YCo2B6 (Immm) by r²SCAN → crystal density 5.71 g/cm3, energy above the convex hull of competing phases 38 meV atom⁻¹, E_coh 6.07 eV per atom, DOS at E_F 0.26 per eV per atom
diaspore (AlO(OH)) (Pnma) by r²SCAN → crystal density 3.38 g/cm3, energy above the convex hull of competing phases -21 meV atom⁻¹, E_coh 5.40 eV per atom [experimental value: density 3.4 g/cm³ (diaspore, specific gravity)]
TiHfN (Cmmm) by r²SCAN → crystal density 9.64 g/cm3, energy above the convex hull of competing phases 19 meV atom⁻¹, E_coh 6.67 eV per atom, DOS at E_F 0.42 per eV per atom
Sc2CuS (Cmcm) by r²SCAN → crystal density 4.34 g/cm3, energy above the convex hull of competing phases -1 meV atom⁻¹, E_coh 4.91 eV per atom, DOS at E_F 0.49 per eV per atom
CdSc₃N (Pm3̄m) by r²SCAN → crystal density 4.91 g/cm3, energy above the convex hull of competing phases -99 meV atom⁻¹, E_coh 4.71 eV per atom, DOS at E_F 0.16 per eV per atom
AlCuNi (Cmcm) by r²SCAN → crystal density 7.04 g/cm3, energy above the convex hull of competing phases 35 meV atom⁻¹, DOS at E_F 0.26 per eV per atom
NiAsO₃ (P1) by r2SCAN+U → crystal density 5.02 g/cm3, energy above the convex hull of competing phases 55 meV atom⁻¹
hexagonal Mn₅Si₃ (P6₃/mcm) by r²SCAN → crystal density 5.89 g/cm3, energy above the convex hull of competing phases -60 meV atom⁻¹, E_coh 4.15 eV per atom, DOS at E_F 0.35 per eV per atom [experimental value: density 6.02 g/cm³ (hexagonal, theoretical density)]
V3Co3Ga2 (R3m) by r²SCAN → crystal density 7.94 g/cm3, energy above the convex hull of competing phases 67 meV atom⁻¹, E_coh 4.48 eV per atom, DOS at E_F 0.36 per eV per atom
GaCoMn (P3̄m1), non-spin-polarized by r²SCAN → crystal density 9.03 g/cm3, E_coh 3.35 eV per atom, DOS at E_F 2.163 per eV per atom
ScIn3S6 (R3) by r2SCAN+rVV10 → crystal density 4.43 g/cm3, energy above the convex hull of competing phases 29 meV atom⁻¹, E_coh 4.17 eV per atom
IrCaF₆ (R3̄) by r²SCAN → crystal density 4.81 g/cm3, energy above the convex hull of competing phases -63 meV atom⁻¹, E_coh 4.45 eV per atom
RuMnAs₄ (P2/m) by r²SCAN → crystal density 7.33 g/cm3, energy above the convex hull of competing phases 44 meV atom⁻¹, E_coh 3.83 eV per atom, DOS at E_F 0.42 per eV per atom
gallium nitride by r²SCAN → crystal density 6.11 g/cm3, energy above the convex hull of competing phases -646 meV atom⁻¹, E_coh 4.47 eV per atom [experimental value: density 6.095 g/cm³, cohesive energy 4.48 eV per atom (printed per chemical bond, four bonds per atom pair)]
CrErTeO₆ (P3̄1c) by HSE → crystal density 6.80 g/cm3, energy above the convex hull of competing phases -17 meV atom⁻¹
boron oxide-I by r²SCAN → crystal density 2.53 g/cm3, E_coh 6.72 eV per atom [experimental value: density 2.56 g/cm³ (B2O3-I (hexagonal)), cohesive energy 6.4718 eV per atom (hexagonal, 0 K)]